* the reaction C2H2* + O* → CHC* + OH* on Ir(100): RPBE//rev-vdW-DF2 activation energy relative to the separately adsorbed reactants 1.39 eV